Simulation summary

Calculations on the gas-phase silylation Pt(CH3)2(cod) + Si2Cl6 → Pt(SiCl3)(CH3)(cod) + SiCl3CH3 (cod: 1,5-cyclooctadiene) with r2SCAN-D4//ωB97X-D3(BJ) (remark: not checked against measurements) yield a heat of reaction ΔH at 298 K of -144.6 kJ/mol.

Calculations on the gas-phase silylation CuI + SiHCl3 → Cu(SiCl3) + HI with CCSD(T)//ωB97X-D3(BJ) (remark: not checked against measurements) yield a heat of reaction ΔH at 298 K of 95.5 kJ/mol.

With PW6B95-D3(BJ)//ωB97X-D3(BJ), we obtain for the gas-phase ligand exchange HfF4 + In(CH3)3 → Hf(CH3)F3 + In(CH3)2F (remark: not checked against measurements) a heat of reaction ΔH at 298 K of 89.5 kJ/mol.

Calculations on the gas-phase protolysis MoOCl3 + HN(CH3)2 → MoO(N(CH3)2)Cl2 + HCl with ωB97M-V//ωB97X-D3(BJ) (remark: this method missed its lab check on transition metals' reaction enthalpies) yield a heat of reaction ΔH at 298 K of -5.5 kJ/mol, a ΔG_rxn (100 °C, 1 bar) of 6.7 kJ/mol, a ΔG_rxn (200 °C, 1 bar) of 9.8 kJ/mol, a ΔG_rxn (300 °C, 1 bar) of 12.8 kJ/mol and a ΔG_rxn (400 °C, 1 bar) of 15.7 kJ/mol.

Calculations on the vapor-phase conversion of Rh(CH2CHCH2)(CO) into RhH(CH2CHCH2)Br(CO) via HBr oxidative addition with ωB97M-V//ωB97X-D3(BJ) (remark: this method missed its lab check on transition metals' reaction enthalpies) yield a heat of reaction ΔH at 298 K of -127.4 kJ/mol, a ΔG_rxn (100 °C, 1 bar) of -73.2 kJ/mol, a ΔG_rxn (200 °C, 1 bar) of -58.4 kJ/mol, a ΔG_rxn (300 °C, 1 bar) of -43.7 kJ/mol and a ΔG_rxn (400 °C, 1 bar) of -29.0 kJ/mol.

Calculations on the gas-phase protolysis GaF3 + HBr → GaBrF2 + HF with r2SCAN-D4//ωB97X-D3(BJ) yield a heat of reaction ΔH at 298 K of -42.9 kJ/mol.

With PBE0-D3(BJ)//ωB97X-D3(BJ), we obtain for the gas-phase protolysis ReF6 + HI → ReF5I + HF (remark: the same calculation in ωB97M-V missed its lab check on transition metals' reaction enthalpies; strong spin-orbit coupling is left out) a heat of reaction ΔH at 298 K of 2.3 kJ/mol.

With ωB97M-V//ωB97X-D3(BJ), we obtain for the gas-phase abstraction Mo(PhMe)2 + CH3 → Mo(cyclo[C(CH2)CHCHCHCHCH])(PhMe) + CH4 (remark: this method missed its lab check on transition metals' reaction enthalpies) a heat of reaction ΔH at 298 K of -75.5 kJ/mol, a ΔG_rxn (100 °C, 1 bar) of -78.9 kJ/mol, a ΔG_rxn (200 °C, 1 bar) of -79.3 kJ/mol, a ΔG_rxn (300 °C, 1 bar) of -79.6 kJ/mol and a ΔG_rxn (400 °C, 1 bar) of -79.8 kJ/mol.

Calculations on the gas-phase ligand exchange Ta((CH3)3CN)(N(CH3)2)3 + Al(CH3)3 → Ta((CH3)3CN)(N(CH3)2)2(CH3) + Al(N(CH3)2)(CH3)2 with ωB97M-V//ωB97X-D3(BJ) (remark: not checked against measurements) yield a heat of reaction ΔH at 298 K of -2.0 kJ/mol, a ΔG_rxn (100 °C, 1 bar) of -6.1 kJ/mol, a ΔG_rxn (200 °C, 1 bar) of -7.8 kJ/mol, a ΔG_rxn (300 °C, 1 bar) of -9.7 kJ/mol and a ΔG_rxn (400 °C, 1 bar) of -11.6 kJ/mol.

Calculations on the bimolecular gas-phase abstraction step GeH3 + GeCl4 → GeH3Cl + GeCl3 with ωB97M-V//ωB97X-D3(BJ) yield a heat of reaction ΔH at 298 K of -27.2 kJ/mol, a ΔG_rxn (100 °C, 1 bar) of -35.3 kJ/mol, a ΔG_rxn (200 °C, 1 bar) of -37.4 kJ/mol, a ΔG_rxn (300 °C, 1 bar) of -39.4 kJ/mol and a ΔG_rxn (400 °C, 1 bar) of -41.4 kJ/mol.

Calculations on the gas-phase protolysis Rh(acac)(cod) + CH3CH(CH3)OH → Rh(CH3CH(CH3)O)(cod) + Hacac (Hacac: acetylacetone (enol), acac: acetylacetonate, cod: 1,5-cyclooctadiene) with PW6B95-D3(BJ)//ωB97X-D3(BJ) (remark: the same calculation in ωB97M-V missed its lab check on transition metals' reaction enthalpies) yield a heat of reaction ΔH at 298 K of 123.2 kJ/mol.

With r2SCAN-D4//ωB97X-D3(BJ), we obtain for the gas-phase protolysis MoCl4F + HF → MoCl3F2 + HCl (remark: the same calculation in ωB97M-V missed its lab check on transition metals' reaction enthalpies) a heat of reaction ΔH at 298 K of -13.2 kJ/mol.